We ran rev-vdW-DF2//r²SCAN+rVV10 on the reaction Cu* + 2 Cl* + NH3(g) → Cu vacancy + CuCl2(NH3)(g) at a top Cu atom (originally bonded to 4 Cl) on CuCl<sub>2</sub>(001) (periodic surface cell, 1.67 nm² in area) (remark: not checked against measurements; a lower magnetic state may exist; its electronic state is in doubt) and found that its overall reaction energy per atom removed is 1.73 eV. We ran r²SCAN+rVV10 on the etch reaction NiCl2(s) + 2 Hacac(g) → Ni(acac)2(g) + 2 HCl(g) of bulk NiCl<sub>2</sub> crystal in R-3m (remark: another spin state is close in energy) and found that its overall reaction energy per atom removed is 1.90 eV. When the reaction Al* + 3 F* + 2 CH4(g) → Al vacancy + AlF(CH3)2(g) + 2 HF(g) at a top Al atom (originally bonded to 5 F) on glassy AlF<sub>3</sub> (periodic surface cell, 1.39 nm² in area) is calculated with HSE06-D3(BJ)//r²SCAN+rVV10 (remark: r2SCAN+rVV10 missed its lab check on which materials etch; one site of one small amorphous model), the overall reaction energy per atom removed is 7.47 eV. We ran HSE06-D3(BJ)//r²SCAN+rVV10 on the etch reaction ZrF4(s) + 3 HI(g) → ZrFI3(g) + 3 HF(g) of bulk ZrF<sub>4</sub> crystal in C2/c (remark: only r2SCAN+rVV10 has a lab check's verdict) and found that its overall reaction energy per atom removed is 2.90 eV. We ran rev-vdW-DF2//r²SCAN+rVV10 on the reaction In* + 3 F* + 2 HCl(g) → In vacancy + InFCl2(g) + 2 HF(g) at a top In atom (originally bonded to 3 O and 3 F) on fluorinated bixbyite In2O3(111), with 3.4 F per nm² (1.78 nm² cell) (remark: r2SCAN+rVV10 missed its lab check on which materials etch) and found that its overall reaction energy per atom removed is 4.33 eV. We ran HSE06-D3(BJ)//r²SCAN+rVV10 on the reaction Ga* + 3 F* + 2 Al(CH3)3(g) → Ga vacancy + GaF(CH3)2(g) + 2 AlF(CH3)2(g) at a top Ga atom (originally bonded to 5 F) on GaF<sub>3</sub>(01-12) at its fivefold site (periodic surface cell, 2.01 nm² in area) (remark: r2SCAN+rVV10 missed its lab check on which materials etch) and found that its overall reaction energy per atom removed is 1.57 eV. We ran r²SCAN+rVV10 on the reaction Al* + 3 F* + 2 Zn(C2H5)2(g) → Al vacancy + AlF(C2H5)2(g) + 2 ZnF(C2H5)(g) at a top Al atom (originally bonded to 3 O and 3 F) on fluorinated α-Al2O3(0001), with 15.3 F per nm² (1.37 nm² cell) (remark: this method missed its lab check on which materials etch) and found that its overall reaction energy per atom removed is 6.23 eV. When the reaction Y* + 3 F* + HCOOH(g) → Y vacancy + YF2(HCOO)(g) + HF(g) at a top Y atom (originally bonded to 3 O and 3 F) on fluorinated (111) surface of cubic bixbyite Y<sub>2</sub>O<sub>3</sub>, 3.1 F atoms/nm² (periodic surface cell, 1.94 nm² in area) is calculated with ωB97M-V//r²SCAN+rVV10 (remark: r2SCAN+rVV10 missed its lab check on which materials etch), the overall reaction energy per atom removed is 8.60 eV. When the reaction Cr* + 3 Hacac(g) → Cr vacancy holding 3 H + Cr(acac)3(g) at a top Cr atom (originally bonded to 5 O) on unpassivated Cr<sub>2</sub>O<sub>3</sub>(01-12) surface (periodic surface cell, 1.32 nm² in area) is calculated with rev-vdW-DF2//r²SCAN+rVV10 (remark: r2SCAN+rVV10 missed its lab check on which materials etch), the overall reaction energy per atom removed is -1.86 eV. When the etch reaction ScF3(s) + 3 H(Me2amd)(g) → Sc(Me2amd)3(g) + 3 HF(g) (Me2amd = N,N'-dimethylacetamidinate) of bulk ScF<sub>3</sub> crystal in Pm-3m is calculated with HSE06-D3(BJ)//r²SCAN+rVV10 (remark: only r2SCAN+rVV10 has a lab check's verdict), the overall reaction energy per atom removed is 4.57 eV. When the reaction Zr* + 4 F* + 2 Hacac(g) → Zr vacancy + ZrF2(acac)2(g) + 2 HF(g) at a top Zr atom (originally bonded to already come out onto the surface, 6.4 Å from its site, and has 6 F) on fluorinated monoclinic ZrO2(-111), with 18.0 F per nm² (in a rebuilt form of the surface, 1.33 nm² cell) is calculated with rev-vdW-DF2//r²SCAN+rVV10 (remark: r2SCAN+rVV10 missed its lab check on which materials etch; the surface has many rebuilt forms, and lower ones may exist; the surface is metastable, as it has a lower form), the overall reaction energy per atom removed is 1.77 eV. When the etch reaction TiO2(s) + 4 HCOOH(g) → Ti(HCOO)4(g) + 2 H2O(g) of bulk TiO<sub>2</sub> crystal in I41/amd is calculated with ωB97M-V//r²SCAN+rVV10 (remark: only r2SCAN+rVV10 has a lab check's verdict), the overall reaction energy per atom removed is 0.97 eV. When the reaction Zr* + 4 F* + 2 HNMe2(g) → ZrF2(NMe2)2(g) + 2 HF(g) at the added Zr atom (originally bonded to 6 F) on β-ZrF<sub>4</sub>(100) + 1 ZrF<sub>4</sub> unit (periodic surface cell, 1.54 nm² in area) is calculated with rev-vdW-DF2//r²SCAN+rVV10 (remark: r2SCAN+rVV10 missed its lab check on which materials etch), the overall reaction energy per atom removed is 3.56 eV. When the reaction Hf* + 4 F* + SiCl4(g) → Hf vacancy + HfF3Cl(g) + SiFCl3(g) at a top Hf atom (originally bonded to 6 F) on glassy HfF<sub>4</sub> (periodic surface cell, 1.39 nm² in area) is calculated with r²SCAN+rVV10 (remark: this method missed its lab check on which materials etch; one site of one small amorphous model), the overall reaction energy per atom removed is 2.63 eV. We ran rev-vdW-DF2//r²SCAN+rVV10 on the etch reaction 1/2 Ga2O3(s) + 3 H(Me2amd)(g) → Ga(Me2amd)3(g) + 1.5 H2O(g) (Me2amd = N,N'-dimethylacetamidinate) of bulk Ga<sub>2</sub>O<sub>3</sub> crystal in C2/m (remark: only r2SCAN+rVV10 has a lab check's verdict) and found that its overall reaction energy per atom removed is 1.02 eV. When the reaction Y* + 3 F* + 3 Al(CH3)3(g) → Y vacancy + Y(CH3)3(g) + 3 AlF(CH3)2(g) at a top Y atom (originally bonded to 8 F) on YF3(010) (1.66 nm² cell) is calculated with RPBE//r²SCAN+rVV10 (remark: r2SCAN+rVV10 missed its lab check on which materials etch), the overall reaction energy per atom removed is 5.39 eV. When the reaction Hf* + 4 F* + CH3COOH(g) → Hf vacancy + HfF3(CH3COO)(g) + HF(g) at a top Hf atom (originally bonded to already come out onto the surface, 6.3 Å from its site, and has 6 F) on fluorine-terminated m-HfO<sub>2</sub>(-111) with a F surface density of 18.3 nm⁻² (1.31 nm² supercell with the surface rebuilt) is calculated with RPBE//r²SCAN+rVV10 (remark: r2SCAN+rVV10 missed its lab check on which materials etch; the surface has many rebuilt forms, and lower ones may exist; the surface is metastable, as it has a lower form), the overall reaction energy per atom removed is 1.34 eV. We ran rev-vdW-DF2//r²SCAN+rVV10 on the reaction In* + 3 F* + SiBr4(g) → In vacancy + InF2Br(g) + SiFBr3(g) at a top In atom (originally bonded to 6 F) on InF3(01-12) (1.17 nm² cell) (remark: r2SCAN+rVV10 missed its lab check on which materials etch) and found that its overall reaction energy per atom removed is 2.96 eV. We ran HSE06-D3(BJ)//r²SCAN+rVV10 on the reaction Hf* + 4 F* + SiBr4(g) → Hf vacancy + HfF3Br(g) + SiFBr3(g) at a top Hf atom (originally bonded to 6 F) on glassy HfOF<sub>2</sub> (periodic surface cell, 1.39 nm² in area) (remark: r2SCAN+rVV10 missed its lab check on which materials etch; one site of one small amorphous model) and found that its overall reaction energy per atom removed is 2.25 eV. We ran RPBE//r²SCAN+rVV10 on the etch reaction Ir(s) + 3 Hacac(g) → Ir(acac)3(g) + 1.5 H2(g) of bulk iridium in Fm-3m (remark: only r2SCAN+rVV10 has a lab check's verdict) and found that its overall reaction energy per atom removed is 1.87 eV. We ran HSE06-D3(BJ)//r²SCAN+rVV10 on the reaction Ca* + 2 F* + 2 Hacac(g) → Ca vacancy + Ca(acac)2(g) + 2 HF(g) at a top Ca atom (originally bonded to 7 F) on CaF<sub>2</sub>(111) (periodic surface cell, 1.52 nm² in area) (remark: r2SCAN+rVV10 missed its lab check on which materials etch) and found that its overall reaction energy per atom removed is 5.19 eV. When the etch reaction MgF2(s) + PMe3(g) → MgF2(PMe3)(g) of bulk MgF<sub>2</sub> crystal in P42/mnm is calculated with rev-vdW-DF2//r²SCAN+rVV10 (remark: only r2SCAN+rVV10 has a lab check's verdict), the overall reaction energy per atom removed is 2.83 eV. When the reaction Mg* + 2 Cl* + 2 CH4(g) → Mg vacancy + Mg(CH3)2(g) + 2 HCl(g) at a top Mg atom (originally bonded to 5 Cl) on MgCl<sub>2</sub>(10-14) (periodic surface cell, 1.56 nm² in area) is calculated with rev-vdW-DF2//r²SCAN+rVV10 (remark: r2SCAN+rVV10 missed its lab check on which materials etch), the overall reaction energy per atom removed is 7.46 eV. When the reaction Zn* + 2 F* + 2 NH3(g) → Zn vacancy + ZnF2(NH3)2(g) at a top Zn atom (originally bonded to 4 F and 1 O) on fluorinated wurtzite ZnO(10-10), with 11.9 F per nm² (1.34 nm² cell) is calculated with r²SCAN+rVV10 (remark: not checked against measurements; the surface is metastable, as it has a lower form), the overall reaction energy per atom removed is 0.92 eV.